Simulation summary

compound & case & method & new Si-O bond length in the product [Å] & new O-H bond length in the product [Å] \\
\hline
hydroxylated (101) face of α-cristobalite (SiO2) bearing 4.9 Q³ silanols per nm² & etch step (*O)3SiCl + H2O(g) → (*O)2SiCl(OH) + *OH (H2O breaking the Si-O back bond), 1.63 nm² supercell & r2SCAN+rVV10 & 1.63 & 0.98 \\